Computed values

polar orthorhombic (Pca21) ZrO2 with uncompensated vacancies on 3.12% of the O sites, (111) film at -2% biaxial strain, Zr32O62 cell | r2SCAN meta-GGA (remark: not checked against measurements) | cell length a 5.231 Å | b lattice parameter 5.037 Å | unit-cell dimension along the c axis 5.046 Å